Calculated properties

PBEsol run on nickeline (NiAs), at 5 GPa finished: lattice parameter a = 3.565 Å, unit-cell edge length c = 4.894 Å, volumetric mass density = 8.237 g/cm3, mean distance to the closest neighbouring atom = 2.395 Å, shortest As–neighbor distance in the first coordination shell = 2.395 Å, longest As bond length in the first coordination shell = 2.395 Å [experimental value: NiAs (NiAs type, P63/mmc) at ambient pressure: a = 3.62, c = 5.04 Å; NiAs (hexagonal, P63/mmc) at ambient pressure: density 7.72 g/cm³]
PBE run on TaVSiGe [Pmm2], at 16 GPa finished: lattice parameter a = 2.974 Å, lattice parameter b = 7.884 Å, unit-cell edge length c = 4.823 Å, volumetric mass density = 9.769 g/cm3, mean distance to the closest neighbouring atom = 2.529 Å, average nearest-neighbor distance at the 12-coordinate V site = 2.686 Å
PBE+D3(BJ) run on MoSTe [Cm], uniaxially strained by +3% along [001] finished: lattice parameter a = 13.43 Å, lattice parameter b = 3.308 Å, unit-cell edge length c = 5.897 Å, volumetric mass density = 6.623 g/cm3, mean distance to the closest neighbouring atom = 2.508 Å, shortest S–neighbor distance in the first coordination shell = 2.406 Å
PBEsol run on SnSi3O8 [P2/m], uniaxially strained by -1.5% along [001] finished: lattice parameter a = 4.342 Å, lattice parameter b = 2.824 Å, unit-cell edge length c = 8.643 Å, volumetric mass density = 5.185 g/cm3, mean distance to the closest neighbouring atom = 1.805 Å, shortest Sn–neighbor distance in the first coordination shell = 1.987 Å